## Hf5Mn3Ir2 (R-3m, rhombohedral), element: H
r²SCAN results
mean binding energy of H in the voids: 0.48 eV per atom
swelling on filling with H: 1.6 %
H atoms taken up per formula unit: 1
energy above rivals once filled with H: 71 meV per atom
size of the change of volume for each H atom added: 2.5 Å³

## La2MnCo3Si4 (C222)
r²SCAN results
formation energy: -0.63 eV/atom

## ZrVW (Cmcm)
GGA-PBE results
states at Fermi level: 1.10 per eV per atom

## Na5Fe3O8 (P43212, tetragonal)
r²SCAN results
formation energy: -1.67 eV/atom